4L MoSe2 (AbA/BcB/AbA/BcB), site order bottom to top, uppercase = anion, symmetric double-gate doping, T_el = 300 K, fixed ions
functional: rev-vdW-DF2
remark: not checked against measurements
fraction of carriers in layer 1 from the bottom at an electron density of 0.3×10¹³ cm⁻²: 0.16
fraction of carriers in layer 2 from the bottom at an electron density of 0.3×10¹³ cm⁻²: 0.30
fraction of carriers in layer 3 from the bottom at an electron density of 0.3×10¹³ cm⁻²: 0.39
fraction of carriers in layer 4 from the bottom at an electron density of 0.3×10¹³ cm⁻²: 0.14
fraction of carriers in layer 1 from the bottom at an electron density of 1×10¹³ cm⁻²: 0.18
fraction of carriers in layer 2 from the bottom at an electron density of 1×10¹³ cm⁻²: 0.29

an antiparallel bilayer of HfSe2 in AbC AcB stacking, sites lettered from the bottom, anions in capitals, doped by two symmetric gates, carriers at 300 K, atoms held fixed
functional: r2SCAN+rVV10
remark: not checked against measurements
fraction of carriers in layer 1 from the bottom at an electron density of 0.3×10¹³ cm⁻²: 0.22
fraction of carriers in layer 2 from the bottom at an electron density of 0.3×10¹³ cm⁻²: 0.78
fraction of carriers in layer 1 from the bottom at an electron density of 1×10¹³ cm⁻²: 0.34
fraction of carriers in layer 2 from the bottom at an electron density of 1×10¹³ cm⁻²: 0.66
fraction of carriers in layer 1 from the bottom at an electron density of 3×10¹³ cm⁻²: 0.43
fraction of carriers in layer 2 from the bottom at an electron density of 3×10¹³ cm⁻²: 0.57

van der Waals stack of two identically oriented H-MoTe2 monolayers arranged as AbA BcB, site order bottom to top, uppercase = anion, symmetric double-gate doping, T_el = 300 K, fixed ions
functional: LDA
remark: not checked against measurements
fraction of carriers in layer 1 from the bottom at an electron density of 0.3×10¹³ cm⁻²: 0.60
fraction of carriers in layer 2 from the bottom at an electron density of 0.3×10¹³ cm⁻²: 0.40
fraction of carriers in layer 1 from the bottom at an electron density of 1×10¹³ cm⁻²: 0.60
fraction of carriers in layer 2 from the bottom at an electron density of 1×10¹³ cm⁻²: 0.40
fraction of carriers in layer 1 from the bottom at an electron density of 3×10¹³ cm⁻²: 0.58
fraction of carriers in layer 2 from the bottom at an electron density of 3×10¹³ cm⁻²: 0.42

parallel-stacked bilayer MoSi2N4 (AbBcBbA BcCaCcB), site order bottom to top, uppercase = anion, symmetric double-gate doping, T_el = 300 K, fixed ions
functional: LDA
remark: not checked against measurements
fraction of carriers in layer 1 from the bottom at an electron density of 0.3×10¹³ cm⁻²: 0.05
fraction of carriers in layer 2 from the bottom at an electron density of 0.3×10¹³ cm⁻²: 0.95
fraction of carriers in layer 1 from the bottom at an electron density of 1×10¹³ cm⁻²: 0.25
fraction of carriers in layer 2 from the bottom at an electron density of 1×10¹³ cm⁻²: 0.75
fraction of carriers in layer 1 from the bottom at an electron density of 3×10¹³ cm⁻²: 0.40
fraction of carriers in layer 2 from the bottom at an electron density of 3×10¹³ cm⁻²: 0.60

parallel-aligned GaSe homobilayer with AbbA-BccB stacking order, site order bottom to top, uppercase = anion, symmetric double-gate doping, T_el = 300 K, fixed ions
functional: LDA
remark: not checked against measurements
fraction of carriers in layer 1 from the bottom at an electron density of 0.3×10¹³ cm⁻²: 0.53
fraction of carriers in layer 2 from the bottom at an electron density of 0.3×10¹³ cm⁻²: 0.47
fraction of carriers in layer 1 from the bottom at an electron density of 1×10¹³ cm⁻²: 0.53
fraction of carriers in layer 2 from the bottom at an electron density of 1×10¹³ cm⁻²: 0.47
fraction of carriers in layer 1 from the bottom at an electron density of 3×10¹³ cm⁻²: 0.52
fraction of carriers in layer 2 from the bottom at an electron density of 3×10¹³ cm⁻²: 0.48

bilayer SnS2 stacked AbC AcB with one layer rotated in plane by 180°, site order bottom to top, uppercase = anion, symmetric double-gate doping, T_el = 300 K, fixed ions
functional: r2SCAN+rVV10
remark: not checked against measurements
fraction of carriers in layer 1 from the bottom at an electron density of 0.3×10¹³ cm⁻²: 0.41
fraction of carriers in layer 2 from the bottom at an electron density of 0.3×10¹³ cm⁻²: 0.59
fraction of carriers in layer 1 from the bottom at an electron density of 1×10¹³ cm⁻²: 0.43
fraction of carriers in layer 2 from the bottom at an electron density of 1×10¹³ cm⁻²: 0.57
fraction of carriers in layer 1 from the bottom at an electron density of 3×10¹³ cm⁻²: 0.46
fraction of carriers in layer 2 from the bottom at an electron density of 3×10¹³ cm⁻²: 0.54

an antiparallel bilayer of SnSe2 in AbC AcB stacking, sites lettered from the bottom, anions in capitals, doped by two symmetric gates, carriers at 300 K, atoms held fixed
functional: rev-vdW-DF2 with spin-orbit coupling
remark: not checked against measurements
fraction of carriers in layer 1 from the bottom at an electron density of 0.3×10¹³ cm⁻²: 0.34
fraction of carriers in layer 2 from the bottom at an electron density of 0.3×10¹³ cm⁻²: 0.66
fraction of carriers in layer 1 from the bottom at an electron density of 1×10¹³ cm⁻²: 0.35
fraction of carriers in layer 2 from the bottom at an electron density of 1×10¹³ cm⁻²: 0.65
fraction of carriers in layer 1 from the bottom at an electron density of 3×10¹³ cm⁻²: 0.37
fraction of carriers in layer 2 from the bottom at an electron density of 3×10¹³ cm⁻²: 0.63

untwisted double-layer WSe2 with staggered AbA BcB stacking order, site order bottom to top, uppercase = anion, symmetric double-gate doping, T_el = 300 K, fixed ions
functional: rev-vdW-DF2 with spin-orbit coupling
remark: not checked against measurements
fraction of carriers in layer 1 from the bottom at an electron density of 0.3×10¹³ cm⁻²: 0.60
fraction of carriers in layer 2 from the bottom at an electron density of 0.3×10¹³ cm⁻²: 0.40
fraction of carriers in layer 1 from the bottom at an electron density of 1×10¹³ cm⁻²: 0.59
fraction of carriers in layer 2 from the bottom at an electron density of 1×10¹³ cm⁻²: 0.41
fraction of carriers in layer 1 from the bottom at an electron density of 3×10¹³ cm⁻²: 0.57
fraction of carriers in layer 2 from the bottom at an electron density of 3×10¹³ cm⁻²: 0.43

bilayer HfS2 stacked AbC AcB with one layer rotated in plane by 180°, site order bottom to top, uppercase = anion, symmetric double-gate doping, T_el = 300 K, fixed ions
functional: r2SCAN+rVV10
remark: not checked against measurements
fraction of carriers in layer 1 from the bottom at an electron density of 0.3×10¹³ cm⁻²: 0.34
fraction of carriers in layer 2 from the bottom at an electron density of 0.3×10¹³ cm⁻²: 0.66
fraction of carriers in layer 1 from the bottom at an electron density of 1×10¹³ cm⁻²: 0.42
fraction of carriers in layer 2 from the bottom at an electron density of 1×10¹³ cm⁻²: 0.58
fraction of carriers in layer 1 from the bottom at an electron density of 3×10¹³ cm⁻²: 0.47
fraction of carriers in layer 2 from the bottom at an electron density of 3×10¹³ cm⁻²: 0.53

4-layer stack of InSe in AbbA BccB CaaC AbbA stacking, site order bottom to top, uppercase = anion, symmetric double-gate doping, T_el = 300 K, fixed ions
functional: LDA
remark: not checked against measurements
fraction of carriers in layer 1 from the bottom at an electron density of 0.3×10¹³ cm⁻²: 0.21
fraction of carriers in layer 2 from the bottom at an electron density of 0.3×10¹³ cm⁻²: 0.26
fraction of carriers in layer 3 from the bottom at an electron density of 0.3×10¹³ cm⁻²: 0.27
fraction of carriers in layer 4 from the bottom at an electron density of 0.3×10¹³ cm⁻²: 0.25
fraction of carriers in layer 1 from the bottom at an electron density of 1×10¹³ cm⁻²: 0.22
fraction of carriers in layer 2 from the bottom at an electron density of 1×10¹³ cm⁻²: 0.26

untwisted double-layer WS2 with staggered AbA BcB stacking order, site order bottom to top, uppercase = anion, symmetric double-gate doping, T_el = 300 K, fixed ions
functional: r2SCAN+rVV10
remark: not checked against measurements
fraction of carriers in layer 1 from the bottom at an electron density of 0.3×10¹³ cm⁻²: 0.74
fraction of carriers in layer 2 from the bottom at an electron density of 0.3×10¹³ cm⁻²: 0.26
fraction of carriers in layer 1 from the bottom at an electron density of 1×10¹³ cm⁻²: 0.63
fraction of carriers in layer 2 from the bottom at an electron density of 1×10¹³ cm⁻²: 0.37
fraction of carriers in layer 1 from the bottom at an electron density of 3×10¹³ cm⁻²: 0.56
fraction of carriers in layer 2 from the bottom at an electron density of 3×10¹³ cm⁻²: 0.44

antiparallel WSe2/MoSe2 van der Waals bilayer with stacking sequence AbA/CbC (bottom layer first), site order bottom to top, uppercase = anion, coherently strained layers, symmetric double-gate doping, T_el = 300 K, fixed ions
functional: rev-vdW-DF2
remark: not checked against measurements
fraction of carriers in layer 1 from the bottom at an electron density of 0.3×10¹³ cm⁻²: 0.23
fraction of carriers in layer 2 from the bottom at an electron density of 0.3×10¹³ cm⁻²: 0.77
fraction of carriers in layer 1 from the bottom at an electron density of 1×10¹³ cm⁻²: 0.26
fraction of carriers in layer 2 from the bottom at an electron density of 1×10¹³ cm⁻²: 0.74
fraction of carriers in layer 1 from the bottom at an electron density of 3×10¹³ cm⁻²: 0.30
fraction of carriers in layer 2 from the bottom at an electron density of 3×10¹³ cm⁻²: 0.70

a bilayer of WSSe (S-W-Se from the bottom) on WSSe (Se-W-S from the bottom) in AbA BcB stacking, sites lettered from the bottom, anions in capitals, doped by two symmetric gates, carriers at 300 K, atoms held fixed
functional: rev-vdW-DF2
remark: not checked against measurements
fraction of carriers in layer 1 from the bottom at an electron density of 0.3×10¹³ cm⁻²: 0.63
fraction of carriers in layer 2 from the bottom at an electron density of 0.3×10¹³ cm⁻²: 0.37
fraction of carriers in layer 1 from the bottom at an electron density of 1×10¹³ cm⁻²: 0.61
fraction of carriers in layer 2 from the bottom at an electron density of 1×10¹³ cm⁻²: 0.39
fraction of carriers in layer 1 from the bottom at an electron density of 3×10¹³ cm⁻²: 0.58
fraction of carriers in layer 2 from the bottom at an electron density of 3×10¹³ cm⁻²: 0.42

parallel-aligned GaS homobilayer with AbbA-BccB stacking order, site order bottom to top, uppercase = anion, symmetric double-gate doping, T_el = 300 K, fixed ions
functional: rev-vdW-DF2 with spin-orbit coupling
remark: not checked against measurements
fraction of carriers in layer 1 from the bottom at an electron density of 0.3×10¹³ cm⁻²: 0.52
fraction of carriers in layer 2 from the bottom at an electron density of 0.3×10¹³ cm⁻²: 0.48
fraction of carriers in layer 1 from the bottom at an electron density of 1×10¹³ cm⁻²: 0.51
fraction of carriers in layer 2 from the bottom at an electron density of 1×10¹³ cm⁻²: 0.49
fraction of carriers in layer 1 from the bottom at an electron density of 3×10¹³ cm⁻²: 0.50
fraction of carriers in layer 2 from the bottom at an electron density of 3×10¹³ cm⁻²: 0.50

R-type WS2/MoS2 heterobilayer (WS2 on top) with AbA BcB stacking, site order bottom to top, uppercase = anion, coherently strained layers, symmetric double-gate doping, T_el = 300 K, fixed ions
functional: rev-vdW-DF2
remark: not checked against measurements
fraction of carriers in layer 1 from the bottom at an electron density of 0.3×10¹³ cm⁻²: 0.97
fraction of carriers in layer 2 from the bottom at an electron density of 0.3×10¹³ cm⁻²: 0.03
fraction of carriers in layer 1 from the bottom at an electron density of 1×10¹³ cm⁻²: 0.94
fraction of carriers in layer 2 from the bottom at an electron density of 1×10¹³ cm⁻²: 0.06
fraction of carriers in layer 1 from the bottom at an electron density of 3×10¹³ cm⁻²: 0.83
fraction of carriers in layer 2 from the bottom at an electron density of 3×10¹³ cm⁻²: 0.17

α-In2Se3 vdW bilayer stacked AcBbA BcCaB with fourfold coordination in the two inner cation planes, site order bottom to top, uppercase = anion, symmetric double-gate doping, T_el = 300 K, fixed ions
functional: r2SCAN+rVV10
remark: not checked against measurements
fraction of carriers in layer 1 from the bottom at an electron density of 0.3×10¹³ cm⁻²: 0.48
fraction of carriers in layer 2 from the bottom at an electron density of 0.3×10¹³ cm⁻²: 0.52
fraction of carriers in layer 1 from the bottom at an electron density of 1×10¹³ cm⁻²: 0.49
fraction of carriers in layer 2 from the bottom at an electron density of 1×10¹³ cm⁻²: 0.51
fraction of carriers in layer 1 from the bottom at an electron density of 3×10¹³ cm⁻²: 0.49
fraction of carriers in layer 2 from the bottom at an electron density of 3×10¹³ cm⁻²: 0.51